Calculated properties

Q: What does DFT-HSE06 give for Sr replacing Al in aluminium nitride (charge 0, spin 1/2, about Cs symmetry, nucleus: Al with 4 N at 1.87 to 1.90 Å, 3.19 Å from the atom with the most spin) (remark: the isotropic part lacks core polarization)?
A: The isotropic ²⁷Al hyperfine coupling a is 1.38 MHz and the axial ²⁷Al hyperfine coupling b (A∥ = a + 2b) is 0.72 MHz.